crystal & space group & system & theory & remark & result \\
\hline
NaFeB$_2$O$_5$ & P-1 & - & r2SCAN & - & volume 10.3 Å³ per atom \\
Ce$_3$CmO$_8$ & Pm-3m & - & r2SCAN & - & theoretical gap's slope with the logarithm of the volume -2.71 eV; gap's slope with pressure 14.5 meV per GPa; theoretical least direct gap's slope with the logarithm of the volume -2.69 eV; growth of the moments for 1% more volume 0.46 % \\
SrSiO3 & Pm-3m & neutral Si vacancy & r2SCAN & unsure & change of the net moment by a vacancy 0.00 μB \\
CsLa$_{12}$Zn$_6$Ge$_5$AsO$_{13}$ & P2$_1$/m & - & r2SCAN & - & energy of formation -2.38 eV per atom \\
Zr$_{36}$ReAl$_{17}$C$_{18}$ & Amm2 & - & r2SCAN & - & energy of formation -0.72 eV per atom \\
Ta$_2$ZnN & P-3m1 & - & r2SCAN & - & shear modulus 106 GPa; Young's modulus 272 GPa \\
Ni$_2$SiO$_4$ & Imma & - & r2SCAN+U & the magnetic order is undecided & net moment 0.00 μB per atom \\
IrAl$_3$ & P6$_3$/mmc & - & r2SCAN & - & density 7.43 g/cm³; energy above competing phases -16 meV/atom; cohesive energy 5.22 eV/atom; states at Fermi level 0.22 per eV per atom \\
Li$_4$CdTe$_3$ & C222$_1$ & - & r2SCAN+rVV10 & - & energy of formation -0.97 eV per atom \\
CuNbMo$_2$Se$_6$ & P6$_3$/mcm & - & r2SCAN+rVV10 & - & shear modulus 42 GPa; Young's modulus 108 GPa \\
LaGa6 & C2/m & (021) surface & r2SCAN & - & surface energy 0.76 J/m² \\
Mn$_2$IrAu & P4/mmm & (001) slab, slab: large & RPBE & - & adsorption energy of H by RPBE 0.02 eV; adsorption energy of N by RPBE -0.08 eV; adsorption energy of H less that of N by RPBE 0.10 eV \\
Ge3SbTe2 & P3m1 & - & r2SCAN & - & bulk modulus 29 GPa \\
KSrCaYTe$_4$ & P2/m & Vac$_\text{Te}$ & r2SCAN+rVV10, against HSE06's band edges & - & defect's donor level, below the conduction-band bottom 0.22 eV; defect's deepest level, from the nearer band edge 1.05 eV \\
SrNdAlGeO$_6$ & P2$_1$/m & (012) slab & r2SCAN & - & surface energy 1.41 J/m² \\
CaY3Si8CN13 & P3 & - & r2SCAN & - & net moment 0.00 μB per atom \\